Calculated properties

* As1 Sb2 Sn3 in I4/mmm: r²SCAN unit cell dimension a 4.262 Å, c-axis lattice parameter 18.02 Å
* MgAg3ZnGa in P21/m: HSE (remark: doubtful: it includes the strain energy of another functional's geometry) formation energy from the elements -0.07 eV per atom
* Au2 Ir1 Mg3(110) surface in P4/mmm, 6.6 Å thick film: r²SCAN (remark: doubtful) density of electronic states g(E) within roughly 0.2 eV on either side of the Fermi level 0.332 states/eV per atom
* N6 Ta3 Y1 in P2_1/m, P substitutional on N (site 1 of 6), with 4.17% phosphorus: GGA-PBEsol calculated largest gap near EF 0.226 eV, calculated energy of the lowest unoccupied state relative to the highest occupied state 0.226 eV
* cubic perovskite SrFeO3, Sb substitutional on Fe, 1/7 substitution: r²SCAN density of electronic states g(E) within roughly 0.4 eV on either side of the Fermi level 0.136 states/eV per atom, spin polarisation near the Fermi level 23.35 %, net spin magnetization integrated over the cell 24.98 μB, largest atomic spin magnetic moment 3.467 μB
* Br4 Ca1 Tl2(100) surface in C2/m, 18.3 Å thick film: GGA-PBEsol surface energy γ 0.09 J/m^2
* Li1 O1(001) surface in Pnma, 12.3 Å thick film: r²SCAN+rVV10 CBM depth below vacuum 2.06 eV
* Ba3 O2 S3 Si1 in Cmm2: PBEsol+D4 (remark: doubtful: the cell and its end members may not have kept one structure) E_mix (ref. Ba3SiO5 and Ba3SiS5, both P-43m) -22.14 meV atom⁻¹
* B1 Ga4 In1 P6 in P3m1, Sn substitutional on P (site 5 of 6), 1/24 substitution: r²SCAN unit cell dimension a 3.822 Å, c-axis lattice parameter 19.00 Å, average of the 4 shortest interatomic distances from the doping site 2.536 Å, volume change per atom 1.599 %
* TiMoCo6 in P4/mmm, neutral Ti-on-Co antisite (next to 8 Co and 4 Ti), 32-atom cell, from the pure elements: PET-OMat-S (machine-learned potential) E_form 0.21 eV
* O3 W1 in Pm-3m, Ir substitutional on W, 1/8 substitution: PBEsol+SOC (remark: doubtful: the moment doesn't fit the electron count, so bands are partly filled on this k-mesh) net spin magnetization integrated over the cell 1.859 μB, largest atomic spin magnetic moment 0.697 μB, maximum on-site orbital magnetic moment (absolute value) 0.200 μB
* Zr2Ti2CrN5 in R3m, neutral Zr vacancy (site 2 of 2), 40-atom cell, from the pure elements: r²SCAN+rVV10 E_form 2.72 eV
* Ti7Nb3 in C2/m, (010) surface, 9.2 Å film: HSEsol (remark: doubtful: it includes the strain energy of another functional's geometry) surface energy γ 2.17 J/m^2
* Co1 Ni1(11-20) surface in P-6m2, 4.9 Å thick film: LDA density of electronic states g(E) within roughly 0.2 eV on either side of the Fermi level 1.568 states/eV per atom, spin polarisation near the Fermi level -74.93 %, largest atomic spin magnetic moment 1.851 μB
* Cd1 Pb2 S2 Se1(010) surface in P1, 4.2 Å thick film: HSE average nearest-neighbour interatomic distance 2.655 Å, z_max − z_min of the slab's atomic positions 3.715 Å, minimum atomic pair distance r_min 2.538 Å
* Al3 Au4 Ge1 Sr2 in P-4m2: r²SCAN unit cell dimension a 4.511 Å, c-axis lattice parameter 10.46 Å
* Bi2 Ge1 S2 Te2 in R3m: GW (G0W0@PBEsol) calculated E_gap 1.02 eV
* Cu6 O8 Y1 in Fm-3m, neutral O vacancy defect, supercell size: 60 atoms: r²SCAN+D3(BJ)-ATM density of electronic states g(E) within roughly 0.4 eV on either side of the Fermi level 0.438 states/eV per atom
* NbW3S2Se6 in Imm2: r²SCAN+rVV10 density of electronic states g(E) within roughly 0.4 eV on either side of the Fermi level 0.326 states/eV per atom
* Al2 Ca1 Cu2 in P4/nmm, neutral interstitial N atom, 30-atom cell, chemical potentials of the pure elements: GGA-PBEsol E_form -0.45 eV
* As2 Nb5 P4 Ta1 in P1: r²SCAN unit cell dimension a 3.373 Å, unit-cell parameter b 3.376 Å, c-axis lattice parameter 17.52 Å
* Al1 Au5 Zn4 in P4/mmm: GGA-PBEsol lowest optical-branch frequency at the BZ center (negative for an imaginary mode) 34.12 cm⁻¹
* IrBiO4 in P21/c, (001) surface, 3.7 Å film: GGA-PBEsol VBM depth below vacuum 5.30 eV
* Sc3In2Se6 in C2/m, (010) surface, 5.8 Å film: r²SCAN work function Φ 5.14 eV